{"compound": "a-SiO₂ (4.1 OH/nm²)", "system": "bis(tert-butylimido)bis(dimethylamido)molybdenum adsorbed, 1.45 nm² supercell, gas pressure 10 Pa", "method": "transition-state theory on HSE06-D3(BJ)//r²SCAN+rVV10", "remark": "not checked against measurements; one patch of a glass that a learned potential made; the slab has a lower form", "log10 of the equilibrium fractional coverage by the intact molecule, ignoring reactions (250 °C)": -4.2}